Simulation summary

With r²SCAN+U+rVV10 shifted to the HSE06 gap, we obtain for CrSbBr6 (C2) a static refractive index n(0) of 2.27, a high-frequency dielectric constant of 5.15, a refractive index n (λ = 589 nm) of 2.43, a birefringence in the long-wavelength limit of 0.102, a Δn at 589 nm of 0.117 and a direct optical absorption onset E_onset at 1 μm⁻¹ of 2.38 eV. With r²SCAN+rVV10 shifted to the HSE06 gap, we obtain for NaGeVS3 (P21/m) a static refractive index n(0) of 2.98, a high-frequency dielectric constant of 8.88, a refractive index n (λ = 589 nm) of 3.02, a birefringence in the long-wavelength limit of 0.657, a Δn at 589 nm of 1.352 and a direct optical absorption onset E_onset at 1 μm⁻¹ of 1.18 eV.